When a C atom (bonded to O and 2 C) of intact adsorbed acetylacetone (enol) on (111)-oriented bixbyite In₂O₃ with a bare surface (adsorbed at an areal density of 0.56/nm²) is calculated with r2SCAN on r2SCAN+rVV10 geometries (remark: at best metastable, as a reacted form is lower), the ground-state q_Bader(C) is 0.52 e, the final-state Bader charge of C, including the core-hole charge is -0.57 e and the Bader electron gain ΔN of the adsorbate in response to core ionization (overestimates the transferred charge) is 0.24.
When a defect pair of vanadium incorporated on the Si sublattice and P incorporated on the C sublattice in 4H-SiC (4H phase, charge state +2, on the C site coordinated by 4 Si at 1.89 Å and the Si site coordinated by 4 C at 1.88 to 1.89 Å) is calculated with r2SCAN, the avg. Bader charge (3 C sites, 2.2 Å from defect center) is -2.29 e, the avg. Bader charge (3 Si sites, 2.9 Å from defect center) is 2.65 e, the avg. Bader charge (3 C sites, 3.4 Å from defect center) is -2.73 e, the C QTAIM charge (single atom, 3.5 Å from the defect centre, lower-valued of 2 site types there) is -2.72 e, the C QTAIM charge (single atom, 3.5 Å from the defect centre, higher-valued of 2 site types there) is -2.64 e and the avg. Bader charge (3 Si sites, 3.5 Å from defect center) is 2.70 e.
We ran r2SCAN on r2SCAN+rVV10 geometries on a C atom (bonded to 3 H and N; one of 8 alike) of intact adsorbed Hf(NMe2)4 on bare monoclinic HfO2(001) (coverage 0.95 per nm²) (remark: the surface is metastable, as it has a lower form; partly dissociated, with a bond stretched by over 18%; includes a rearrangement of the slab) and found that its ground-state q_Bader(C) is 0.29 e, its final-state Bader charge of C, including the core-hole charge is -0.81 e, its Bader electron gain ΔN of the adsorbate in response to core ionization (overestimates the transferred charge) is 0.15 and its range (max − min) of C 1s shifts over like atoms in the initial-state approximation is 0.47 eV.
When a C atom (bonded to H and 2 C, and to 3 Mo of the surface) of intact adsorbed Ru(EtCp)2 on pristine Mo(110) (adsorbed at an areal density of 0.89/nm²) is calculated with r2SCAN on r2SCAN+rVV10 geometries (remark: partly dissociated, with a bond stretched by over 18%), the ground-state q_Bader(C) is -0.41 e, the final-state Bader charge of C, including the core-hole charge is -1.17 e and the Bader electron gain ΔN of the adsorbate in response to core ionization (overestimates the transferred charge) is 0.83.
We ran r2SCAN on r2SCAN+rVV10 geometries on a C atom (in C4H12NO3Si; bonded to 3 H and C; one of 2 alike) of the adsorbed product of the step O-SiH2(NEt2)* + O3 → O-SiH(NEt2)(OOOH)* (earlier: SiH2(NEt2)2 binds at O-H and loses NEt2 as HNEt2) on OH-terminated α-cristobalite SiO₂(101) bearing 4.9 single Si–OH groups per square nanometer (adsorbed at an areal density of 0.61/nm²) (remark: the product may have lower forms) and found that its ground-state q_Bader(C) is 0.00 e, its final-state Bader charge of C, including the core-hole charge is -1.10 e, its Bader electron gain ΔN of the adsorbate in response to core ionization (overestimates the transferred charge) is 0.06 and its range (max − min) of C 1s shifts over like atoms in the initial-state approximation is 0.26 eV.
We ran r2SCAN on r2SCAN+rVV10 geometries on a C atom (bonded to 3 H and N; one of 2 alike) of intact adsorbed SiMe3(NMe2) on bare Pt(111) (coverage 0.94 per nm²) and found that its ground-state q_Bader(C) is 0.25 e, its final-state Bader charge of C, including the core-hole charge is -0.81 e and its Bader electron gain ΔN of the adsorbate in response to core ionization (overestimates the transferred charge) is 0.42.
When a C atom (bonded to 3 H and N; one of 8 alike) of intact adsorbed Sn(NMe2)4 on clean MgO(100) (adsorbed at an areal density of 0.71/nm²) is calculated with r2SCAN on r2SCAN+rVV10 geometries, the ground-state q_Bader(C) is 0.37 e, the final-state Bader charge of C, including the core-hole charge is -0.78 e, the Bader electron gain ΔN of the adsorbate in response to core ionization (overestimates the transferred charge) is 0.13 and the range (max − min) of C 1s shifts over like atoms in the initial-state approximation is 0.42 eV.
When a C atom (in C9H24HfN3; bonded to 3 H and C; one of 3 alike) of reacted Hf(NEtMe)4 (split into C9H24HfN3 (on Al and N) and C3H8N (on Al)) on bare AlN(10-10) (coverage 0.59 per nm²) is calculated with r2SCAN on r2SCAN+rVV10 geometries (remark: other products may be lower), the ground-state q_Bader(C) is -0.03 e, the final-state Bader charge of C, including the core-hole charge is -1.14 e, the Bader electron gain ΔN of the adsorbate in response to core ionization (overestimates the transferred charge) is 0.16 and the range (max − min) of C 1s shifts over like atoms in the initial-state approximation is 0.62 eV.